RPBE on rescaled PBEsol geometries gives an open step edge running parallel to [11-2] on Ti-terminated (111) terraces of cubic titanium(III) nitride (Fm-3m) (not reconstructed, height of one monolayer) (remark: the same calculation in r2SCAN+rVV10 missed its lab check; the unreconstructed terrace may be unstable against steps) a line energy of an isolated step (extrapolated from terraces 4.5 to 13.4 Å wide) of -197.1 meV/Å.